First-principles data

gaseous SiMe3(nPr), name: trimethyl(propyl)silane | G0W0@ωB97X-D3(BJ)//ωB97X-D3(BJ) (remark: not checked against measurements) | vertical ionization energy from occupied level 12 (counted from the HOMO, degenerate levels as one) 21.9 eV | vertical ionization energy from occupied level 13 (counted from the HOMO, degenerate levels as one) 23.0 eV | vertical ionization energy from occupied level 14 (counted from the HOMO, degenerate levels as one) 24.7 eV
the reaction HfCpNCl* → HfNCl* + (Cp)* on Hf/N-terminated HfN(100) | harmonic transition-state theory on r²SCAN+rVV10//rev-vdW-DF2 (remark: the same calculation in rev-vdW-DF2 missed its lab check on barriers; the saddle has no imaginary mode on a rigid slab; close to its periodic image, so may depend on the cell's size; the barrier may be too low, as DFT didn't follow the whole path; DFT didn't follow the whole path) | log10 of the forward rate constant in s⁻¹ at 200 °C -2.3 | log10 of the forward rate constant in s⁻¹ at 300 °C 0.4 | log10 of the forward rate constant in s⁻¹ at 400 °C 2.3 | log10 of the reverse rate constant in s⁻¹ at 300 °C, per site at unit coverages 3.0
one adsorbed B atom on an W(100) substrate | PBEsol (remark: not checked against measurements) | atomic adsorption energy with respect to the isolated atom (negative means binding) -8.216 eV
solid Al2(C6H14NO)2(tBu)4 (C6H14NO has SMILES CC(C)(C)NCC[O-]), hypothetical molecular crystal built by substitution into the Ga analogue's structure, P21/c, 2 f.u. per primitive cell | rev-vdW-DF2 | average length of the Al–O bonds 1.877 angstrom | average length of the Al–C bonds 2.022 angstrom | closest intermolecular H···H contact 2.14 angstrom | closest intermolecular C···H contact 2.83 angstrom | closest intermolecular C···C contact 3.55 angstrom